Relaxed structures from a DFT study of TiCpCl3 adsorbed on Si-terminated C54-TiSi2(111) precovered with 8.8 Si per nm²

They can include metastable forms and reference structures, such as a clean host or a free molecule. Learned potentials proposed many of the starting structures, and made any amorphous part.

A slab (C5Cl3H5Si80Ti33), relaxed in rev-vdW-DF2 with the first 40 atoms held:
126
Lattice="13.9682 0 0 -5.9337 13.0041 0 0 0 27.5" pbc="T T F"
Si 10.981 0.555 6
Si 1.509 2.181 6
Si 6.006 3.806 6
Si 10.502 5.432 6
Si 1.03 7.057 6
Si 5.526 8.683 6
Si -3.946 10.308 6
Si 0.551 11.934 6
Si 8.08 1.548 6.934
Si -1.392 3.174 6.934
Si 3.104 4.799 6.934
Si 7.601 6.425 6.934
Si -1.871 8.05 6.934
Si 2.625 9.676 6.934
Si 7.122 11.301 6.934
Si -2.35 12.927 6.934
Ti 13.449 0.798 7.256
Ti 3.977 2.423 7.256
Ti 8.473 4.049 7.256
Ti -0.999 5.674 7.256
Ti 3.498 7.3 7.256
Ti 7.994 8.925 7.256
Ti -1.478 10.551 7.256
Ti 3.019 12.176 7.256
Ti 6.051 0.165 8.19
Ti 10.548 1.791 8.19
Ti 1.076 3.416 8.19
Ti 5.572 5.042 8.19
Ti 10.068 6.667 8.19
Ti 0.597 8.293 8.19
Ti 5.093 9.918 8.19
Ti -4.379 11.544 8.19
Si 1.948 1.04 8.512
Si 6.445 2.666 8.512
Si 10.941 4.291 8.512
Si 1.469 5.917 8.512
Si 5.965 7.542 8.512
Si -3.506 9.168 8.512
Si 0.99 10.793 8.512
Si 5.486 12.419 8.512
Si 8.518 0.415 9.441
Si 12.996 2.063 9.439
Si 3.538 3.678 9.419
Si 8.037 5.283 9.432
Si -1.433 6.941 9.418
Si 3.059 8.548 9.423
Si -1.934 11.807 9.415
Si 7.526 10.182 9.452
Si 4.32 1.298 9.71
Si 8.833 2.909 9.743
Si -0.64 4.548 9.691
Si 3.848 6.16 9.708
Si 8.333 7.771 9.697
Si -1.141 9.432 9.687
Si 3.381 11.029 9.728
Si 7.861 12.659 9.706
Si 10.899 0.654 10.621
Si 10.457 5.506 10.605
Si 1.432 2.253 10.669
Si 5.905 3.888 10.718
Si 0.944 7.132 10.671
Si 5.462 8.746 10.725
Si -4.054 10.374 10.664
Si 0.446 12.014 10.679
Ti 1.349 9.641 10.949
Ti 6.83 1.502 10.981
Ti 1.872 4.749 10.984
Ti 6.354 6.369 10.974
Ti -3.11 8.007 10.997
Ti -3.625 12.863 10.983
Ti 11.335 3.161 11.08
Ti 5.85 11.259 11.144
Ti 13.376 0.871 11.891
Ti -1.077 5.76 11.885
Ti 3.339 7.36 11.931
Ti 7.937 8.936 11.914
Ti -1.64 10.626 11.909
Ti 2.873 12.224 11.948
Ti 3.832 2.508 11.95
Ti 8.31 4.093 11.992
Si 3.715 9.827 12.14
Si 4.784 0.147 12.181
Si -0.155 3.415 12.155
Si 4.354 5.062 12.235
Si 8.968 6.625 12.181
Si -0.596 8.307 12.193
Si 8.315 11.501 12.203
Si 9.249 1.702 12.273
Si 5.228 12.973 13.041
Si 10.661 4.767 13.102
Si 1.842 1.047 13.201
Si 6.251 2.599 13.186
Si 1.393 5.954 13.178
Si 5.579 7.695 13.172
Si -3.619 9.181 13.225
Si 0.798 10.801 13.159
Si 7.107 0.378 13.512
Si 11.78 2.243 13.532
Si 7.173 6.064 13.506
Si 1.698 8.598 13.539
Si 2.114 3.668 13.58
Si -2.604 7.031 13.577
Si 6.359 9.969 13.574
Si -3.28 11.807 13.565
Si 4.358 11.075 14.118
Si 9.453 3.068 14.321
Si 4.522 3.868 14.318
Si 0.166 2.301 14.35
Si -0.271 7.157 14.369
Si 8.674 10.391 14.388
Si -0.865 12.022 14.354
Si 7.201 4.092 14.819
H 11.425 5.335 16.193
Cl 8.69 7.356 16.414
Cl -2.332 9.196 16.838
C 11.389 5.605 17.247
H -0.697 6.774 17.526
H 9.42 4.761 17.894
C -1.61 6.365 17.95
Ti 10.374 7.66 17.859
C 10.329 5.302 18.145
C -2.077 6.548 19.276
C 10.64 5.882 19.398
Cl 9.449 8.788 19.538
H -1.589 7.133 20.052
H 10.011 5.868 20.284

A slab (C5Cl3H5Si80Ti33), relaxed in rev-vdW-DF2 with the first 40 atoms held:
126
Lattice="13.9682 0 0 -5.9337 13.0041 0 0 0 27.5" pbc="T T F"
Si 10.981 0.555 6
Si 1.509 2.181 6
Si 6.006 3.806 6
Si 10.502 5.432 6
Si 1.03 7.057 6
Si 5.526 8.683 6
Si -3.946 10.308 6
Si 0.551 11.934 6
Si 8.08 1.548 6.934
Si -1.392 3.174 6.934
Si 3.104 4.799 6.934
Si 7.601 6.425 6.934
Si -1.871 8.05 6.934
Si 2.625 9.676 6.934
Si 7.122 11.301 6.934
Si -2.35 12.927 6.934
Ti 13.449 0.798 7.256
Ti 3.977 2.423 7.256
Ti 8.473 4.049 7.256
Ti -0.999 5.674 7.256
Ti 3.498 7.3 7.256
Ti 7.994 8.925 7.256
Ti -1.478 10.551 7.256
Ti 3.019 12.176 7.256
Ti 6.051 0.165 8.19
Ti 10.548 1.791 8.19
Ti 1.076 3.416 8.19
Ti 5.572 5.042 8.19
Ti 10.068 6.667 8.19
Ti 0.597 8.293 8.19
Ti 5.093 9.918 8.19
Ti -4.379 11.544 8.19
Si 1.948 1.04 8.512
Si 6.445 2.666 8.512
Si 10.941 4.291 8.512
Si 1.469 5.917 8.512
Si 5.965 7.542 8.512
Si -3.506 9.168 8.512
Si 0.99 10.793 8.512
Si 5.486 12.419 8.512
Si 8.517 0.415 9.44
Si 12.996 2.064 9.439
Si 3.537 3.679 9.419
Si 8.038 5.282 9.432
Si -1.433 6.941 9.418
Si 3.06 8.548 9.423
Si -1.934 11.807 9.415
Si 7.526 10.181 9.453
Si 4.319 1.299 9.709
Si 8.834 2.908 9.743
Si -0.641 4.548 9.693
Si 3.849 6.16 9.708
Si 8.332 7.77 9.697
Si -1.14 9.432 9.686
Si 3.381 11.029 9.727
Si 7.86 12.659 9.706
Si 10.898 0.653 10.62
Si 10.455 5.506 10.609
Si 1.431 2.256 10.669
Si 5.905 3.887 10.717
Si 0.946 7.133 10.669
Si 5.463 8.744 10.727
Si -4.054 10.376 10.663
Si 0.445 12.014 10.678
Ti 1.35 9.642 10.945
Ti 6.829 1.501 10.98
Ti 1.871 4.75 10.987
Ti 6.355 6.367 10.975
Ti -3.111 8.008 10.994
Ti -3.626 12.864 10.982
Ti 11.334 3.16 11.08
Ti 5.85 11.257 11.146
Ti 13.374 0.874 11.892
Ti -1.076 5.764 11.89
Ti 3.34 7.359 11.93
Ti 7.938 8.937 11.916
Ti -1.639 10.626 11.907
Ti 2.874 12.224 11.945
Ti 3.833 2.508 11.95
Ti 8.311 4.093 11.987
Si 3.714 9.826 12.139
Si 4.784 0.148 12.181
Si -0.156 3.418 12.159
Si 4.355 5.062 12.235
Si 8.966 6.625 12.186
Si -0.591 8.31 12.189
Si 8.315 11.505 12.203
Si 9.247 1.702 12.271
Si 5.227 12.977 13.037
Si 10.666 4.773 13.101
Si 1.839 1.052 13.199
Si 6.256 2.6 13.185
Si 1.397 5.953 13.183
Si 5.578 7.684 13.176
Si -3.618 9.183 13.216
Si 0.802 10.803 13.154
Si 7.111 0.379 13.51
Si 11.779 2.245 13.541
Si 7.169 6.046 13.508
Si 1.696 8.598 13.531
Si 2.119 3.667 13.585
Si -2.603 7.035 13.574
Si 6.355 9.958 13.573
Si -3.279 11.813 13.556
Si 4.361 11.076 14.113
Si 9.472 3.071 14.314
Si 4.526 3.869 14.316
Si 0.166 2.304 14.354
Si -0.271 7.153 14.365
Si 8.675 10.391 14.384
Si -0.859 12.024 14.354
Si 7.209 4.077 14.833
H -2.265 9.005 16.128
Cl 8.618 7.255 16.402
Cl 11.496 5.288 16.733
C -2.414 8.803 17.188
H -4.348 9.838 17.616
H -0.665 7.506 17.686
Ti 10.323 6.875 17.802
C -1.573 8.008 18.009
C -3.515 9.238 17.973
C -2.162 7.936 19.297
C -3.362 8.701 19.275
Cl 9.387 5.77 19.491
H -1.79 7.361 20.141
H 9.907 8.808 20.099

A slab (C5Cl3H5Si80Ti33), relaxed in rev-vdW-DF2 with the first 40 atoms held:
126
Lattice="13.9682 0 0 -5.9337 13.0041 0 0 0 27.5" pbc="T T F"
Si 10.981 0.555 6
Si 1.509 2.181 6
Si 6.006 3.806 6
Si 10.502 5.432 6
Si 1.03 7.057 6
Si 5.526 8.683 6
Si -3.946 10.308 6
Si 0.551 11.934 6
Si 8.08 1.548 6.934
Si -1.392 3.174 6.934
Si 3.104 4.799 6.934
Si 7.601 6.425 6.934
Si -1.871 8.05 6.934
Si 2.625 9.676 6.934
Si 7.122 11.301 6.934
Si -2.35 12.927 6.934
Ti 13.449 0.798 7.256
Ti 3.977 2.423 7.256
Ti 8.473 4.049 7.256
Ti -0.999 5.674 7.256
Ti 3.498 7.3 7.256
Ti 7.994 8.925 7.256
Ti -1.478 10.551 7.256
Ti 3.019 12.176 7.256
Ti 6.051 0.165 8.19
Ti 10.548 1.791 8.19
Ti 1.076 3.416 8.19
Ti 5.572 5.042 8.19
Ti 10.068 6.667 8.19
Ti 0.597 8.293 8.19
Ti 5.093 9.918 8.19
Ti -4.379 11.544 8.19
Si 1.948 1.04 8.512
Si 6.445 2.666 8.512
Si 10.941 4.291 8.512
Si 1.469 5.917 8.512
Si 5.965 7.542 8.512
Si -3.506 9.168 8.512
Si 0.99 10.793 8.512
Si 5.486 12.419 8.512
Si 8.517 0.418 9.437
Si 12.996 2.065 9.439
Si 3.538 3.678 9.418
Si 8.036 5.285 9.432
Si -1.435 6.942 9.417
Si 3.061 8.547 9.424
Si -1.935 11.807 9.415
Si 7.528 10.182 9.451
Si 4.32 1.298 9.707
Si 8.832 2.911 9.744
Si -0.64 4.551 9.693
Si 3.85 6.159 9.71
Si 8.333 7.774 9.698
Si -1.141 9.432 9.686
Si 3.378 11.03 9.726
Si 7.861 12.66 9.703
Si 10.899 0.657 10.615
Si 10.464 5.507 10.602
Si 1.432 2.254 10.667
Si 5.902 3.889 10.721
Si 0.945 7.131 10.671
Si 5.462 8.744 10.722
Si -4.054 10.373 10.663
Si 0.446 12.014 10.678
Ti 1.347 9.64 10.943
Ti 6.829 1.501 10.979
Ti 1.872 4.748 10.983
Ti 6.357 6.367 10.981
Ti -3.108 8.007 11.006
Ti -3.627 12.863 10.981
Ti 11.334 3.163 11.082
Ti 5.848 11.26 11.139
Ti 13.38 0.874 11.888
Ti 3.831 2.507 11.947
Ti -1.08 5.764 11.892
Ti 3.338 7.358 11.931
Ti 7.934 8.938 11.92
Ti -1.639 10.625 11.907
Ti 8.306 4.096 11.989
Ti 2.873 12.225 11.952
Si 3.713 9.825 12.138
Si 4.784 0.147 12.179
Si -0.154 3.417 12.154
Si 4.353 5.061 12.246
Si 8.966 6.623 12.165
Si -0.599 8.306 12.189
Si 8.312 11.504 12.197
Si 9.246 1.705 12.27
Si 5.237 12.982 13.028
Si 10.658 4.775 13.103
Si 1.843 1.048 13.198
Si 6.253 2.596 13.179
Si 1.394 5.949 13.178
Si 5.575 7.692 13.164
Si -3.624 9.182 13.226
Si 0.801 10.802 13.157
Si 7.111 0.379 13.515
Si 11.787 2.25 13.533
Si 7.206 6.103 13.538
Si 1.683 8.599 13.519
Si 2.114 3.666 13.578
Si -2.609 7.029 13.606
Si 6.349 9.974 13.574
Si -3.28 11.81 13.558
Si 4.364 11.089 14.094
Si 0.169 2.3 14.349
Si 9.461 3.069 14.311
Si 4.522 3.841 14.319
Si -0.268 7.156 14.373
Si 8.672 10.407 14.385
Si -0.862 12.023 14.35
Si 7.22 4.092 14.797
H 3.388 6.698 15.525
C 3.422 6.606 16.61
Cl 6.229 8.651 16.769
Cl 3.012 9.981 16.794
H 5.466 5.774 16.962
H 1.447 7.443 17.244
C 4.523 6.13 17.368
C 2.405 7.008 17.518
Ti 4.268 8.433 17.828
C 4.198 6.257 18.741
C 2.886 6.799 18.833
H 4.851 6.028 19.578
H 2.367 7.053 19.754
Cl 4.637 9.274 19.854

A slab (C5Cl3H5Si80Ti33), relaxed in rev-vdW-DF2 with the first 40 atoms held:
126
Lattice="13.9682 0 0 -5.9337 13.0041 0 0 0 27.5" pbc="T T F"
Si 10.981 0.555 6
Si 1.509 2.181 6
Si 6.006 3.806 6
Si 10.502 5.432 6
Si 1.03 7.057 6
Si 5.526 8.683 6
Si -3.946 10.308 6
Si 0.551 11.934 6
Si 8.08 1.548 6.934
Si -1.392 3.174 6.934
Si 3.104 4.799 6.934
Si 7.601 6.425 6.934
Si -1.871 8.05 6.934
Si 2.625 9.676 6.934
Si 7.122 11.301 6.934
Si -2.35 12.927 6.934
Ti 13.449 0.798 7.256
Ti 3.977 2.423 7.256
Ti 8.473 4.049 7.256
Ti -0.999 5.674 7.256
Ti 3.498 7.3 7.256
Ti 7.994 8.925 7.256
Ti -1.478 10.551 7.256
Ti 3.019 12.176 7.256
Ti 6.051 0.165 8.19
Ti 10.548 1.791 8.19
Ti 1.076 3.416 8.19
Ti 5.572 5.042 8.19
Ti 10.068 6.667 8.19
Ti 0.597 8.293 8.19
Ti 5.093 9.918 8.19
Ti -4.379 11.544 8.19
Si 1.948 1.04 8.512
Si 6.445 2.666 8.512
Si 10.941 4.291 8.512
Si 1.469 5.917 8.512
Si 5.965 7.542 8.512
Si -3.506 9.168 8.512
Si 0.99 10.793 8.512
Si 5.486 12.419 8.512
Si 8.517 0.418 9.437
Si 12.996 2.065 9.439
Si 3.538 3.678 9.418
Si 8.035 5.285 9.432
Si -1.435 6.942 9.417
Si 3.061 8.547 9.424
Si -1.934 11.807 9.415
Si 7.528 10.182 9.45
Si 4.32 1.298 9.707
Si 8.832 2.911 9.744
Si -0.64 4.551 9.693
Si 3.85 6.159 9.71
Si 8.332 7.774 9.698
Si -1.141 9.432 9.686
Si 3.378 11.03 9.727
Si 7.861 12.66 9.703
Si 10.898 0.657 10.617
Si 10.464 5.507 10.603
Si 1.431 2.254 10.667
Si 5.902 3.888 10.721
Si 0.946 7.131 10.671
Si 5.462 8.745 10.72
Si -4.054 10.373 10.663
Si 0.446 12.014 10.678
Ti 1.348 9.64 10.944
Ti 6.829 1.501 10.979
Ti 1.872 4.748 10.983
Ti 6.357 6.367 10.981
Ti -3.109 8.007 11.006
Ti -3.626 12.863 10.981
Ti 11.334 3.163 11.081
Ti 5.849 11.259 11.137
Ti 13.38 0.874 11.888
Ti 3.83 2.507 11.947
Ti -1.08 5.764 11.893
Ti 3.338 7.358 11.93
Ti 7.934 8.938 11.921
Ti -1.64 10.625 11.907
Ti 8.306 4.097 11.989
Ti 2.874 12.225 11.953
Si 3.715 9.825 12.139
Si 4.784 0.147 12.179
Si -0.155 3.417 12.155
Si 4.352 5.061 12.248
Si 8.966 6.623 12.164
Si -0.599 8.307 12.187
Si 8.312 11.504 12.196
Si 9.247 1.705 12.27
Si 5.24 12.974 13.03
Si 10.658 4.773 13.103
Si 1.842 1.048 13.198
Si 6.253 2.595 13.178
Si 1.396 5.95 13.18
Si 5.578 7.696 13.161
Si -3.624 9.183 13.226
Si 0.8 10.801 13.157
Si 7.111 0.379 13.515
Si 11.783 2.245 13.531
Si 7.206 6.106 13.539
Si 1.683 8.598 13.519
Si 2.113 3.666 13.579
Si -2.613 7.027 13.605
Si 6.347 9.98 13.571
Si -3.28 11.81 13.559
Si 4.357 11.087 14.101
Si 0.167 2.299 14.348
Si 9.458 3.069 14.313
Si 4.523 3.838 14.32
Si -0.272 7.155 14.367
Si 8.671 10.407 14.385
Si -0.862 12.023 14.35
Si 7.216 4.094 14.797
H 3.595 6.669 15.478
C 3.519 6.594 16.563
Cl 6.215 8.664 16.778
Cl 3.009 10.017 16.82
H 1.496 7.447 16.98
H 5.515 5.76 17.133
C 4.537 6.125 17.437
C 2.42 7.015 17.356
Ti 4.25 8.437 17.827
C 2.765 6.829 18.717
C 4.075 6.276 18.766
H 2.158 7.103 19.576
H 4.638 6.056 19.67
Cl 4.606 9.234 19.873
